First-principles data

We ran r2SCAN meta-GGA on IrCaO₃F (Pca2₁) (non-spin-polarized) and found that its volume is 12 Å³/atom.
We ran r2SCAN meta-GGA on Pt₂CoMo (P1̄) and found that its volume is 14 Å³/atom.
When yttrium nickelate (P2₁/c) (start: HSE06) is calculated with spin-polarised G₀W₀@HSE06, the margin from the conduction edge up to the lowest empty d level by G0W0 from HSE06 is 0.00 eV.
When ZnHfErSi₂ (P4/mbm) is calculated with r2SCAN meta-GGA, the volume is 18 Å³/atom.
When the (101̄0) surface of AlMn₂NbC₂ (P6₃/mmc) is calculated with r2SCAN meta-GGA, the surface energy is 1.6 J/m2.
We ran r2SCAN meta-GGA on AlMn₂CuTe₄ (I4̄2m) and found that its density is 5.04 g/cm³ and its cohesive energy is 3.38 eV/atom.
When SnBa (Pm3̄m) is calculated with r2SCAN meta-GGA, the magnetic moment is 0.0 μB/atom.
We ran r2SCAN+rVV10 on Co₂La₂S₅ (P4̄m2) and found that its density is 4.61 g/cm³, its energy above competing phases is 71 meV/atom, its cohesive energy is 5.32 eV/atom and its states at Fermi level is 0.03 per eV per atom.
We ran r2SCAN meta-GGA on Zn₄B₆O₁₃ (I4̄3m) and found that its shear modulus is 95 GPa and its Young's modulus is 246 GPa.
When antimony sulfoiodide (Pnma) is calculated with HSE06 hybrid DFT, the theoretical least direct gap is 2.47 eV. Measurements on SbSI (Pnma) find a smallest direct gap of 1.88 eV (paraelectric, along c, 298 K, E parallel to c, absorption edge).
When Rh₂Se₃ (R3̄c) is calculated with r2SCAN+rVV10, the volume is 19 Å³/atom.
We ran r2SCAN+rVV10 on TiWO5 (P212121) and found that its density is 6.62 g/cm³, its energy above competing phases is 22 meV/atom and its cohesive energy is 6.70 eV/atom.
When CrRuSbO7 (C2221) is calculated with r2SCAN+U+rVV10 (remark: the magnetic order is undecided), the largest atomic moment is 2.37 μB, the magnetisation is 0.02 T, the size of the spin polarisation at Fermi level is 36 % and the lead of parallel spins over the best other order is -33 meV per magnetic atom.
We ran PBEsol+DMFT at 600 K with a fixed double counting on Mn₄CN (P6̄m2) (double counting: fixed, bands: pbesol, kelvin: 600) and found that its magnetic ions' share of the states at the poorer edge of the gap by DMFT, taken as 0 if there is no gap or a wide band sets it is 0.00 % and its mean lasting moment of the Mn atoms by DMFT is 2.49 μB.
We ran r2SCAN+rVV10 on Mo₂SnO₇ (C2/c) (remark: the magnetic order is undecided) and found that its largest atomic moment is 0.07 μB, its magnetisation is 0.02 T, its size of the spin polarisation at Fermi level is 38 % and its lead of parallel spins over the best other order is 1 meV per magnetic atom.
When Ni3Pd5Ag (I4mm) is calculated with DFT (PBEsol), the density is 11.17 g/cm³, the energy above competing phases is 31 meV/atom and the states at Fermi level is 1.42 per eV per atom.
When Zn3AlCrN4 (P3m1) is calculated with r2SCAN meta-GGA (remark: the magnetic order is undecided), the largest atomic moment is 2.58 μB, the magnetisation is 0.36 T and the lead of parallel spins over the best other order is 0.0 meV per magnetic atom.
We ran r2SCAN+rVV10 on RhMnBiSe₄ (P2₁/m) and found that its volume is 24 Å³/atom.
We ran r2SCAN meta-GGA on Cr₈RbO₁₆ (P4/n) and found that its bulk modulus is 153 GPa.
When VTiO₃ (R3̄) is calculated with r2SCAN+U, the formation energy is -2.9 eV/atom.
When ZrScYO₅ (P1̄) is calculated with r2SCAN meta-GGA, the density is 5.03 g/cm³.
When Be₄Mg₃As₄Se (R3̄m) is calculated with AFQMC on cohesion (with the RPA's size correction), the cohesive energy by AFQMC is 3.40 eV per atom and the share of the cohesive energy that comes from correlation is 39 %.
We ran r2SCAN meta-GGA on WFeBa₃N₅ (C2/c) and found that its formation energy is -1.0 eV/atom.
When Cr₅Po₂Te₆ (P3̄m1) is calculated with r2SCAN meta-GGA, the volume is 26 Å³/atom.